Simulation summary

* Fm-3m GdSb(100) on P-4m2 HgCdTe2(001) [zincblende (100)]: r2SCAN+rVV10 with HSE06 band edges (remark: this method failed a lab check: a barrier's change between two metals on one substrate; 4f levels left out) electron barrier height -0.0616 eV, hole barrier height 0.494 eV
* Ru2Si on Ge(110): r2SCAN with HSE06 band edges electron barrier height 0.453 eV, hole barrier height 0.200 eV